First-principles data

formula & symmetry & case & functional & work function [eV] \\
\hline
cubic GaTi$_{3}$(111) & #221 & 6.9 Å thick & WC & 3.90 \\